First-principles data

r2SCAN+rVV10 run on Tl₂CeS₃ [C2/m, No. 12] finished: m_h* at 7° from [101̄] = 0.44 m0, hole effective mass along the b axis = 1.1 m0, m_h* at 5° from [101] = 1.3 m0
r2SCAN+rVV10 run on rubidium hexachloroplatinate [Fm3̄m, No. 225] finished: rigidity modulus = 11.0 GPa, Young's modulus of elasticity = 27.8 GPa, Poisson ratio = 0.26, mass density = 4.05 g/cm3, K = 19.4 GPa, universal anisotropy = 0.38 [experiment: density 3.94 g/cm³ (290.65 K)]